Calculated properties

Mo_1 on Cu(100) by transition-state theory on PBEsol with r²SCAN+rVV10's prefactor (remark: the same calculation in r2SCAN+rVV10 missed its lab check on barriers) => hopping rate per path in the easiest direction at 25 °C 420 s⁻¹, hopping rate per path in the easiest direction at 100 °C 39000 s⁻¹, hopping rate per path in the easiest direction at 250 °C 6.9e+06 s⁻¹, hopping rate per path in the easiest direction at 400 °C 1.2e+08 s⁻¹
single Cu adatom on the Ru(0001) surface whose outermost layer is one-quarter Ir by transition-state theory on RPBE with r²SCAN+rVV10's prefactor (remark: not checked against measurements; the added element's arrangement is assumed; only a scale, as the barrier is under 3 kT) => hopping rate per path in the easiest direction at 400 °C 1.9e+11 s⁻¹